{"formula": "cubic GaP(110)/orthorhombic BaTiO₃(010) interface", "xc": "r2SCAN+rVV10 with HSE06 band edges", "Ev(GaP) - Ev(BaTiO₃) [eV]": 3.26, "Ec(GaP) - Ec(BaTiO₃) [eV]": 1.96}